DFT results

Crystal	Space group	Theory	Result
HNaS	#87	PET-OMat-S (machine-learned potential)	volume 18 Å³ per atom
CaAu2AgZn2 intermetallic	#164	r2SCAN	lattice constant a 4.464 Å; lattice constant c 6.650 Å; density 9.732 g/cm³; mean distance to the nearest neighbour 2.731 Å; shortest distance from Ag to its first shell of neighbours 2.866 Å; longest distance from Ag to its first shell of neighbours 3.325 Å